Simulation summary

Sn3GeO8 [Cm], neutral Sn vacancy (site 2 of 3), 36-atom cell by DFT-r2SCAN => mean outward displacement of first-shell atoms from the defect site 0.072 Å, greatest distance moved by any host atom 0.229 Å
Ag$_7$Al [No. 12], neutral point defect V$_{\mathrm{Ag}}$ (next to 10 Ag and 2 Al), 32-atom cell by DFT-r2SCAN => mean outward displacement of first-shell atoms from the defect site -0.044 Å, greatest distance moved by any host atom 0.114 Å
Tl$_2$PdCuF$_6$ [No. 139], neutral point defect V$_{\mathrm{F}}$, 30-atom cell by DFT-PBEsol => mean outward displacement of first-shell atoms from the defect site -0.085 Å, greatest distance moved by any host atom 0.166 Å
SnPtGe [No. 216], neutral point defect V$_{\mathrm{Ge}}$, 24-atom cell by DFT-r2SCAN => mean outward displacement of first-shell atoms from the defect site 0.094 Å, greatest distance moved by any host atom 0.117 Å
Y8GeAs4S3 [R-3m], neutral As vacancy (site 1 of 2), 32-atom cell by DFT-r2SCAN => mean outward displacement of first-shell atoms from the defect site 0.029 Å, greatest distance moved by any host atom 0.031 Å
SrPt$_4$ZnSb [No. 2], neutral point defect V$_{\mathrm{Pt}}$ (site 3 of 4), 42-atom cell by DFT-r2SCAN => mean outward displacement of first-shell atoms from the defect site -0.101 Å, greatest distance moved by any host atom 0.476 Å
ScRhPtZn [F-43m], neutral Rh-on-Pt antisite, 32-atom cell by DFT-r2SCAN => mean outward displacement of first-shell atoms from the defect site -0.029 Å, greatest distance moved by any host atom 0.035 Å
NbWGeSi$_3$ [No. 99], neutral point defect V$_{\mathrm{Ge}}$, 24-atom cell by DFT-r2SCAN => mean outward displacement of first-shell atoms from the defect site -0.017 Å, greatest distance moved by any host atom 0.047 Å
Mo2SiGe3 [Cm], neutral Mo vacancy (next to 8 Ge and 2 Si), 36-atom cell by DFT-r2SCAN => mean outward displacement of first-shell atoms from the defect site -0.030 Å, greatest distance moved by any host atom 0.075 Å
Y$_6$As$_2$PS$_3$ [No. 2], neutral point defect V$_{\mathrm{As}}$, 36-atom cell by DFT-r2SCAN => mean outward displacement of first-shell atoms from the defect site 0.044 Å, greatest distance moved by any host atom 0.078 Å
Zr$_6$AuBi$_2$ [No. 157], neutral point defect Au$_{\mathrm{Zr}}$ (11-fold site), 27-atom cell by DFT-r2SCAN => mean outward displacement of first-shell atoms from the defect site -0.015 Å, greatest distance moved by any host atom 0.216 Å
SnSi$_2$ [No. 10], neutral point defect Si$_{\mathrm{Sn}}$ (next to 2 Si and 2 Sn), 24-atom cell by DFT-r2SCAN => mean outward displacement of first-shell atoms from the defect site -0.143 Å, greatest distance moved by any host atom 0.180 Å
Ga$_4$N$_3$As [No. 6], neutral point defect V$_{\mathrm{N}}$ (site 4 of 6), 32-atom cell by DFT-r2SCAN => mean outward displacement of first-shell atoms from the defect site -0.064 Å, greatest distance moved by any host atom 0.347 Å
BaSn2Ge2 [I4/mmm], neutral Ba vacancy, 25-atom cell by DFT-r2SCAN => mean outward displacement of first-shell atoms from the defect site -0.026 Å, greatest distance moved by any host atom 0.135 Å
Ta2Ru3Co3 [P4mm], neutral Co vacancy (next to 6 Co, 2 Ru and 4 Ta), 32-atom cell by DFT-r2SCAN => mean outward displacement of first-shell atoms from the defect site -0.003 Å, greatest distance moved by any host atom 0.098 Å
Au$_4$InBiSb$_2$ [No. 139], neutral point defect In$_{\mathrm{Bi}}$, 32-atom cell by DFT-r2SCAN => mean outward displacement of first-shell atoms from the defect site -0.056 Å, greatest distance moved by any host atom 0.067 Å
VMoIr6 [P-6m2], neutral Mo-on-Ir antisite (site 2 of 2), 24-atom cell by DFT-r2SCAN => mean outward displacement of first-shell atoms from the defect site -0.001 Å, greatest distance moved by any host atom 0.018 Å
Fe$_3$IrSi$_4$ [No. 146], neutral point defect Fe$_{\mathrm{Ir}}$, 32-atom cell by DFT-PBEsol => mean outward displacement of first-shell atoms from the defect site -0.055 Å, greatest distance moved by any host atom 0.105 Å
Ti4RhCo [P4/mmm], neutral Rh-on-Co antisite, 24-atom cell by DFT-PBEsol => mean outward displacement of first-shell atoms from the defect site 0.037 Å, greatest distance moved by any host atom 0.037 Å
FePd$_6$Al [No. 123], neutral point defect Pd$_{\mathrm{Al}}$, 32-atom cell by DFT-r2SCAN => mean outward displacement of first-shell atoms from the defect site 0.035 Å, greatest distance moved by any host atom 0.043 Å
W$_3$MoSe$_7$Te [No. 6], neutral point defect Te$_{\mathrm{Se}}$ (site 6 of 7), 24-atom cell by r2SCAN+D3(BJ) => mean outward displacement of first-shell atoms from the defect site 0.048 Å, greatest distance moved by any host atom 0.053 Å
Pd$_5$Ag$_2$Bi [No. 12], neutral point defect Ag$_{\mathrm{Pd}}$ (next to 4 Ag, 2 Bi and 6 Pd), 32-atom cell by DFT-r2SCAN => mean outward displacement of first-shell atoms from the defect site 0.013 Å, greatest distance moved by any host atom 0.079 Å
La$_8$Ru$_3$Pt$_2$ [No. 2], neutral point defect Pt$_{\mathrm{La}}$ (site 2 of 4), 26-atom cell by DFT-r2SCAN => mean outward displacement of first-shell atoms from the defect site -0.241 Å, greatest distance moved by any host atom 0.533 Å
Ga$_7$P$_2$As$_4$Sb [No. 8], neutral point defect As$_{\mathrm{Ga}}$ (site 2 of 7), 42-atom cell by DFT-PBEsol => mean outward displacement of first-shell atoms from the defect site 0.122 Å, greatest distance moved by any host atom 0.156 Å
ordered In$_{0.125}$Al$_{0.875}$As [No. 25], neutral point defect As$_{\mathrm{Al}}$ (site 3 of 5), 32-atom cell by DFT-r2SCAN => mean outward displacement of first-shell atoms from the defect site 0.138 Å, greatest distance moved by any host atom 0.283 Å
Ru$_5$Pt$_3$ [No. 35], neutral point defect V$_{\mathrm{Pt}}$ (site 2 of 2), 32-atom cell by DFT-r2SCAN => mean outward displacement of first-shell atoms from the defect site -0.058 Å, greatest distance moved by any host atom 0.106 Å
ZrWCoSi$_2$ [No. 119], neutral point defect Si$_{\mathrm{W}}$, 25-atom cell by DFT-r2SCAN => mean outward displacement of first-shell atoms from the defect site -0.091 Å, greatest distance moved by any host atom 0.188 Å
wurtzite aluminum arsenide [No. 186], neutral point defect V$_{\mathrm{As}}$, 48-atom cell by DFT-r2SCAN => mean outward displacement of first-shell atoms from the defect site -0.225 Å, greatest distance moved by any host atom 0.297 Å
Hf$_3$Ti$_2$Se$_9$Te [No. 156], neutral point defect Te$_{\mathrm{Ti}}$ (next to 6 Se), 45-atom cell by r2SCAN+D3(BJ) => mean outward displacement of first-shell atoms from the defect site 0.148 Å, greatest distance moved by any host atom 0.153 Å
TaW$_2$ [No. 139], neutral point defect Ta$_{\mathrm{W}}$, 27-atom cell by DFT-r2SCAN => mean outward displacement of first-shell atoms from the defect site 0.020 Å, greatest distance moved by any host atom 0.020 Å
Ge7Si [Pm], neutral Si-on-Ge antisite (site 6 of 7), 32-atom cell by DFT-r2SCAN => mean outward displacement of first-shell atoms from the defect site -0.040 Å, greatest distance moved by any host atom 0.041 Å
Hf$_3$Pd$_4$ [No. 148], neutral point defect Hf$_{\mathrm{Pd}}$ (12-fold site), 28-atom cell by DFT-r2SCAN => mean outward displacement of first-shell atoms from the defect site 0.043 Å, greatest distance moved by any host atom 0.294 Å